B4HfTa in Pmmm, no. 47 | PET-OMAD-S (machine-learned potential) | bulk modulus B 249 GPa
AlB2-type B2Zr, -0.8% [11-20] uniaxial strain | r2SCAN | room-temperature resistivity 5.1 μΩ·cm; vs experiment: unstrained B2Zr (P6/mmm): resistivity 9.2 μΩ cm (298 K)
BiGaN2 in P-4m2 | LDA | ΔE_f 0.22 eV/atom
zinc-blende SiGe in F-43m | PBEsol | atomic volume 21.2 Å³ per atom
K2NiF4-type Ba2O4Sn, P = 4.5 GPa | PBEsol (remark: without LO-TO splitting) | highest-frequency Γ mode without LO–TO splitting 658 1/cm
MoSb in P-6m2 | PBE | ΔE_f 0.34 eV/atom
Ti2CN in R-3m | PBEsol | ab-plane ρ × λ 8.458 10⁻¹⁶ Ω m² | product of resistivity and electron mean free path along the c direction 8.899 10⁻¹⁶ Ω m²
rock salt SeSr in Fm-3m, no. 225, P = 2 GPa | PBEsol0 | theoretical band gap 3.90 eV; vs experiment: SeSr (NaCl type, Fm-3m) at ambient pressure: optical gap 3.73 eV (300 K, absorption edge)
antifluorite Li2Te | PBEsol | crystal density 3.506 g/cc | average nearest-neighbor distance 2.792 Å | cell length a 6.448 Å | average nearest-neighbor distance at the 8-coordinate Te site 2.792 Å; vs experiment: density 3.39 g/cm³ (fluorite, X-ray), a = 6.5 Å (fluorite, X-ray diffraction)
I4K3Li in Pm-3m, no. 221 | PBE (remark: doubtful: the cell and its end members may not have kept one structure) | excess enthalpy over a mechanical mixture of Fm-3m KI and Fm-3m LiI 65.54 meV atom⁻¹
CsLuS2 in R-3m, no. 166 | PBEsol | bulk modulus B 48 GPa
NbAl2 in P6/mmm | PBEsol | mean density of states in a window of roughly ±0.2 eV centred on E_F 0.604 states/eV per atom | average band velocity magnitude at E_F 4.291 10⁵ m/s | direction-averaged Drude plasma frequency 4.755 eV | bare in-plane plasma frequency ω_p,ab 4.649 eV | c-axis unscreened plasma energy 4.958 eV | direction-averaged ρλ 11.37 10⁻¹⁶ Ω m²
B6Lu2Y in R-3m, no. 166 | PBEsol | bulk modulus B 182 GPa
half-Heusler GeHfPt | PBEsol | ΔE_f -1.00 eV/atom
RuAgRh2 in P3m1 | revPBE | mean density of states in a window of roughly ±0.2 eV centred on E_F 1.341 states/eV per atom | average band velocity magnitude at E_F 3.014 10⁵ m/s
CGe in R-3m, no. 166, +3% [1-100] uniaxial strain | optB86b-vdW | atomic volume 13.0 Å³ per atom